DFT results

HSE06+SOC predicts that electron carriers in NaY(BH$_{4}$)$_{4}$ in Cmcm, No. 63 has a thermoelectric power at 600 K and a carrier density of 1e+18 cm⁻³ of -628 uV/K, a thermoelectric power at 600 K and a carrier density of 1e+19 cm⁻³ of -430 uV/K, a thermoelectric power at 600 K and a carrier density of 1e+20 cm⁻³ of -236 uV/K and a thermoelectric power at 600 K and a carrier density of 1e+21 cm⁻³ of -79 uV/K.

r2SCAN+SOC predicts that holes in In2Te2S in I41md has a thermoelectric power at 600 K and a carrier density of 1e+18 cm⁻³ of 638 uV/K, a thermoelectric power at 600 K and a carrier density of 1e+19 cm⁻³ of 442 uV/K, a thermoelectric power at 600 K and a carrier density of 1e+20 cm⁻³ of 260 uV/K and a thermoelectric power at 600 K and a carrier density of 1e+21 cm⁻³ of 101 uV/K.